At the HSE06@PBE level, anatase HfO2(001) surface (I4_1/amd, no. 141) (7.8-Å-thick slab) shows an electron affinity of 1.62 eV. As measured, HfO2 (phase not stated) has an electron affinity of 2.5 eV.
According to HSE06, AlN(11-20) surface (11.0-Å-thick slab) has an electron affinity of 2.46 eV. In the lab, AlN (wurtzite, P63mc) shows an electron affinity of 1.9 eV (298 K).
According to PBE+D3(BJ), orthorhombic ZnMg2O3(001) surface (Immm, no. 71) (4.5-Å-thick slab) has an electron affinity of 3.51 eV.
According to HSE06, rhombohedral HgCdSSe(11-20) surface (R3m, no. 160) (6.4-Å-thick slab) has an electron affinity of 4.03 eV.
According to rSCAN, an ultrathin sheet of Pb2Zn3SiCl18 has an electron affinity of 6.29 eV.
According to rev-vdW-DF2, an ultrathin sheet of orthorhombic InBr (Cmcm, no. 63) (2-layer stack) has an electron affinity of 3.16 eV.
At the rev-vdW-DF2 level, an ultrathin sheet of monoclinic SnGeSe2 (P2_1/m, no. 11) (1-layer-thick film) shows an electron affinity of 4.13 eV.
According to GGA-PBE, monoclinic SnCdO3(100) surface (C2/m, no. 12) (11.6-Å-thick slab) has an electron affinity of 6.08 eV.
According to GGA-PBEsol, the (11-20) surface of K2PtC2 (P-3m1) (5.1 Å film) has an electron affinity of 0.56 eV.
According to vdW-DF-C09, rhombohedral Al2Ga3Sb5(11-20) surface (R3m, no. 160) (6.6-Å-thick slab) has an electron affinity of 4.57 eV.
According to HSE06@PBE, monoclinic ZrHfO4(001) surface (P2_1/m, no. 11) (7.1-Å-thick slab) (remark: doubtful: the cells may differ in a second way, such as a distortion that only some of them made, so their differences needn't come from the stated change) has an electron affinity of 1.57 eV.
At the r2SCAN0 level, the (110) surface of YPaO4 (I41/amd) (3.8 Å film) shows an electron affinity of 1.14 eV.
At the PBE+D3(BJ) level, a neutral tellurium vacancy (V_Te) in a sheet of Sb2SeTe2 (supercell size: 35 atoms) (remark: doubtful) shows an electron affinity of 4.07 eV.
According to GGA-PBE, trigonal In3P2Sb(11-20) surface (P3m1, no. 156) (8.6-Å-thick slab) has an electron affinity of 3.88 eV.
According to GGA-PBE, rhombohedral ZnCdAsI(11-20) surface (R3m, no. 160) (4.4-Å-thick slab) has an electron affinity of 3.16 eV.
According to LDA, a sheet of BiSbSeTe2 (R3m) (1 layer) (remark: doubtful) has an electron affinity of 4.68 eV.
At the LAK level, a (110)-oriented film of PbSe (about 9 Å thick, with tin in place of the outermost lead) shows an electron affinity of 3.82 eV.
According to r²SCAN, monoclinic NbGaO4(001) surface (C2/m, no. 12) (12.6-Å-thick slab) has an electron affinity of 3.44 eV.
According to GGA-PBE, a (110) film of ZnSnSb2 (about 9 Å thick, with As for the outermost Sb) has an electron affinity of 4.36 eV.
At the GGA-PBE level, rhombohedral AlGa3P3As(11-20) surface (R3m, no. 160) (5.8-Å-thick slab) shows an electron affinity of 4.93 eV.
According to HSE06, an ultrathin sheet of hexagonal MoSeTe (P6_3mc, no. 186) (3-layer stack) (remark: doubtful: the run may have ended in a false, metastable or unconverged electronic or spin state) has an electron affinity of 3.28 eV.
According to r2SCAN+rVV10, the (10-10) surface of wurtzite InAs (P63mc) (11.2 Å film) has an electron affinity of 4.26 eV. When InAs (zincblende, F-43m) is measured, the electron affinity is 4.9 eV (298 K).
According to r2SCAN+D3(BJ), an ultrathin sheet of 1T-SnSe2 (P-3m1, no. 164) (2-layer stack) has an electron affinity of 5.33 eV. Experiment gives SnSe2 (P-3m1) an electron affinity of 5.18 eV (n-type).
According to PBE0@PBE, monoclinic GeSi2(001) surface (C2/m, no. 12) (slab thickness 10.0 Å, H-passivated) has an electron affinity of 3.05 eV.
At the AM05 level, hexagonal MgCsCl3(11-20) surface (11.2-Å-thick slab) shows an electron affinity of 1.52 eV.
According to GGA-PBEsol, the (001) surface of LiGaO2 (I41/amd) (6.4 Å film) has an electron affinity of 4.35 eV.
At the optB88-vdW level, an ultrathin sheet of rhombohedral BiSnSbTe4 (R3m, no. 160) (1-layer-thick film) (remark: doubtful) shows an electron affinity of 4.57 eV.
According to PBE+D3(BJ), rhombohedral CdHg4SeTe4(11-20) surface (R3m, no. 160) (9.1-Å-thick slab) has an electron affinity of 4.25 eV.
At the GGA-PBE level, a sheet of BN (P-6m2) (1 layer) shows an electron affinity of 1.15 eV. Experimentally, BN (cubic, F-43m) has an electron affinity of -0.3 eV.
At the LDA level, beta-Si3N4(0001) surface (P6_3/m, no. 176) (7.3-Å-thick slab) shows an electron affinity of 4.18 eV. When Si3N4 (amorphous) is measured, the electron affinity is 2 eV.
At the r²SCAN level, α-Li2O(111) surface (10.5-Å-thick slab) shows an electron affinity of 0.66 eV.
According to GGA-PBE, an ultrathin sheet of InB2N3 has an electron affinity of 1.85 eV.